DFT results

Zr2Co2Ir2ZnAl (P-4m2) / DFT-r2SCAN / mean atomic volume: 15.0 Å3/atom
LaY$_2$S$_3$ (Immm) / DFT-r2SCAN / mean atomic volume: 22.6 Å3/atom
C$_{10}$H$_6$Cl$_2$O$_2$ (P2$_1$2$_1$2$_1$) / r2SCAN+rVV10 / mean atomic volume: 10.7 Å3/atom
Cs$_3$Cu$_2$MnBr$_9$ (P-3m1) / r2SCAN+U+rVV10 / mean atomic volume: 28.6 Å3/atom
Ca$_2$Pd$_6$SiB (R-3m) / DFT-r2SCAN / mean atomic volume: 17.2 Å3/atom
Sr$_2$MgNi$_2$ (Immm) / DFT-r2SCAN / mean atomic volume: 24.1 Å3/atom
CsNiPaTe$_3$ (P2$_1$/m) / r2SCAN+rVV10 / mean atomic volume: 34.3 Å3/atom
CdIr$_2$S$_4$ (Fd-3m) / DFT-r2SCAN / mean atomic volume: 19.1 Å3/atom